[DD-PBE0 on HSE06 geometries] 4H-SiC, C interstitial next to Ti on the Si site (Cᵢ–Ti_{Si}), 4H polytype, charge +1, spin 1/2, on the quasi-cubic site of Si, about Cs symmetry, nucleus: C with 4 Si at 1.87 to 1.89 Å, 3.05 Å from the atom with the most spin, mean of 2 alike (remark: this charge is never the stable one): carbon-13 contact hyperfine coupling = 10.0 MHz, axial component b of the carbon-13 hyperfine tensor (A∥ = a + 2b) = 1.88 MHz, Voronoi spin population of the atom = 0.017 electrons